Simulation summary

Crystal; Space group; System; Theory; Remark; Result
S-site-doped 2H-WS2 (P63/mmc) with an atomic ratio Cl/(S + Cl) of 1% (3.7×10²⁰ cm⁻³); -; bulk van der Waals crystal, ordered neutral dopants, lattice fixed at undoped-host r2SCAN+rVV10 values, m (Cs) site, without spin-orbit coupling; TASK on r²SCAN+rVV10 geometries; "not checked against measurements; another form is close in energy, and other methods may prefer it"; "shift of the valence band edge on doping (aligned at the host's cores) -0.008 eV; spectral weight kept by the valence band edge 99 %; share of the valence band edge on Cl 0.1 %; spin splitting of the valence band edge (minority minus majority) 0.012 eV; shift of the conduction band edge on doping (aligned at the host's cores) -0.037 eV; spectral weight kept by the conduction band edge 75 %"
gas-phase ZrCl3(NCO) fragmentation yielding ZrCl3 and NCO; -; -; CCSD(T)//ωB97X-D3(BJ); not checked against measurements; bond dissociation energy at 0 K 5.07 eV
an SnS-type monolayer of SnGeSe2 (Ge and Se above, Sn and Se below); -; in a form with the polar displacement along the diagonal, on its own relaxed lattice; r2SCAN meta-GGA; not checked against measurements; energy relative to the polar form 72.37 meV per 4-atom cell
amorphous InGaO_x (In/Ga = 1/1); -; "O atom (neighbours Ga at 1.80 Å (which has 4 O), In at 2.07 Å (6 O), In at 2.20 Å (4 O); 2.87 Å from the defect) at an O vacancy with one H 2.6 Å away (charge -1; as H on metal; the missing O was bonded to 2 In and 1 Ga; the metals nearest to the vacant site are Ga at 1.6 Å, In at 1.9 Å, In at 2.0 Å, Ga at 3.6 Å and In at 3.7 Å)"; LAK on r²SCAN geometries; "such values missed their lab check; a learned potential made the glass; metals trap two of the electrons, and in HSE06 such forms are almost never as stable as charge +1"; "quadrupole coupling C_Q of ¹⁷O 4.84 MHz; field-gradient asymmetry η 0.73"
the reaction Cu(hfac)2(g) + 2 Al(CH3CH(CH2)CH3)3(g) → CuAl2(s) + 4/7 Hhfac(g) + 6/7 CF2CCHCCF(g) + 6 CH3C(CH2)CH3(g) + 20/7 CO(g) + 6 HF(g); -; Hhfac: hexafluoroacetylacetone (enol), hfac: hexafluoroacetylacetonate; ωB97M-V with measured sublimation enthalpies and rev-vdW-DF2's formation energy of the solid; this method missed its lab check; reaction enthalpy at 298 K 6.65 eV
hydrogen interstitial in the subsurface region of Ru(10-11); -; 15.1 H/nm² adlayer (10 per cell), weakest-bound atom placed in its most stable position 2.15 to 4.3 Å beneath the surface, all others adsorbed; rev-vdW-DF2; this method missed its lab check on pure metals; energy relative to H on the surface 0.78 eV
initially bare Si(111), with adatoms and rest atoms (2×2), then modified (added H: 1.3 per nm²); -; recoil ejection of SiH from the surface, kick along the outward normal to the group SiH as a whole, which has 3 Si-Si bonds to the surface and whose Si lies 1.49 Å below the highest atom, 1.54 nm² cell at 0 K; RPBE on r²SCAN geometries; the same calculation in r2SCAN missed its lab check on differences between elements' cohesive energies; frozen-atom removal energy (to take neutral SiH far away with every atom frozen) 6.14 eV
cubic diamond (C); -; substitutional Co impurity (Co_C), charge state -2, 3 unpaired electrons; r2SCAN meta-GGA; -; displacement of Co from the lattice site 0.00 Å
TaN; P-6m2; Bi migration by the vacancy mechanism, on N's site, paired with a vacancy of N; PBEsol on r²SCAN geometries; "the same calculation in r2SCAN missed its lab check; a structure wasn't relaxed in its final electronic state"; activation energy of diffusion at a fixed vacancy concentration 3.73 eV
HfO2; Pca21; F on O's site next to Zr on Hf's site, charge 0, spin 1/2, on the O site with 3 Hf at a mean 2.10 Å, about C1 symmetry; PBEsol on HSE06 geometries; the electron may be partly the host's own; "net spin on all the F atoms 0.02 electrons; net spin on all the Hf atoms 0.28 electrons; net spin on all the O atoms 0.31 electrons; net spin on all the Zr atoms 0.39 electrons"
interstitial O in the subsurface of Co/Si-terminated CoSi(100); -; weakest-bound of 8 O_ads per cell (10.3 nm⁻²) taken to its lowest-energy O_sub site ≤ 2.15 Å deep, the rest remaining O_ads; r²SCAN+rVV10 on rescaled rev-vdW-DF2 geometries; "the same calculation in rev-vdW-DF2 missed its lab check on pure metals; the slab may have a lower magnetic state; reference state: metastable, as a structure with a displaced host atom lies lower"; energy relative to O on the surface 1.30 eV
wurtzite GaN; -; B incorporated on the Ga sublattice paired with Zn incorporated on the Ga sublattice (B_Ga–Zn_Ga), charge 0, spin 1/2, about C1 symmetry, nucleus: N with 4 Ga at 1.94 to 1.96 Å, 2.98 Å from the atom with the most spin; r²SCAN on HSE06 geometries; -; "quadrupole coupling eQVzz/h of ¹⁴N -0.14 MHz; net spin on the atom (in its Voronoi cell) 0.052 electrons"
the reaction Rh(acac)(cod)* → Rh(cod)* + acac* on Rh(211) precovered with 11.2 H per nm²; -; 1.78 nm² cell, acac: acetylacetonate, cod: 1,5-cyclooctadiene; harmonic transition-state theory on r²SCAN+rVV10//rev-vdW-DF2; "the same calculation in rev-vdW-DF2 missed its lab check on clean surfaces' barriers; only an estimate, as no saddle converged; the slab's lower magnetic state isn't used; may be too fast, as any rise to the separated fragments isn't counted"; "log10 of the forward rate constant in s⁻¹ (200 °C) 8.0; log10 of the forward rate constant in s⁻¹ (300 °C) 9.1; log10 of the forward rate constant in s⁻¹ (400 °C) 9.8"
amorphous In-Ga-Zn oxide (In:Ga:Zn = 3:2:1); -; "O atom (neighbours Ga at 1.83 Å (which has 4 O), Zn at 1.92 Å (4 O), In at 2.12 Å (5 O); 2.49 Å from the defect) at an O vacancy with one H 2.4 Å away (charge -1; as H on metal; the missing O was bonded to 1 In, 1 Ga and 2 Zn; the metals nearest to the vacant site are In at 1.7 Å, In at 1.9 Å, Ga at 2.5 Å, In at 2.5 Å and In at 3.4 Å)"; HSE06 ΔSCF on r²SCAN geometries; "not checked against measurements; a learned potential made the glass; it may ionize in a larger cell; metals trap two of the electrons, and in HSE06 such forms are almost never as stable as charge +1; without the cell's charged background, about 0.2 eV higher per unit of positive charge"; core-level O 1s binding-energy shift (relative to its element's mean in the defect-free film) -0.55 eV
amorphous Ga-Zn oxide (Ga:Zn = 1:1); -; Ga atom (bonded to 4 O at 1.81 to 1.90 Å), defect-free, quenched sample 7; r2SCAN meta-GGA; "such values missed their lab check; a learned potential made the glass"; "quadrupole coupling C_Q of ⁷¹Ga 22.0 MHz; field-gradient asymmetry η 0.33"
amorphous In-Ga-Zn-O (In:Ga:Zn = 10:1:1); -; O atom (bonded to 4 In at 2.10 to 2.27 Å), defect-free, melt-quenched sample 6; HSE06 on r²SCAN geometries; "such values missed their lab check; a learned potential made the glass"; quadrupole coupling C_Q of ¹⁷O 2.24 MHz